At the level of a mean-field microkinetic model on optB88-vdW//rev-vdW-DF2 (worse than guessing on published processes), Mo thermal ALD on Mo(110) with MoOCl$_3$ as the precursor and HCHO as the co-reactant (doses: 10 Pa for 2 s then 100 Pa for 10 s, with 5 s purges) (remark: this model missed its lab check; saturation is unsure, as dense layers rebuild the surface; no growth of Mo, with solid C favoured; that may be false, as this functional puts deposition too far uphill; not yet steady) shows a net Mo loading per cycle at T = 300 °C of 0.00 atoms/nm².
At the level of a mean-field microkinetic model on r2SCAN+rVV10//rev-vdW-DF2 (worse than guessing on published processes), thermal ALD of MoSi2 on Mo/Si-terminated tetragonal MoSi2(110) from Mo(N(CH3)2)4, then Si2Cl6, then H2 (doses: 10 Pa for 2 s then 100 Pa for 10 s then 100 Pa for 10 s, with 5 s purges) (remark: this model missed its lab check; growth from the precursor alone may be false; the model has no sink for the precursor's carbon, so any that stays limits growth; some by-products' volatility is assumed; unlimited, CVD-like growth from an endless supply of gas, with solid C favoured; the amount may depend on the film's assumed reach; the precursor alone deposits more if its residues can form a compound) shows a net Mo loading per cycle at T = 400 °C of 34 atoms/nm² and a net Si loading per cycle at T = 400 °C of 68 atoms/nm².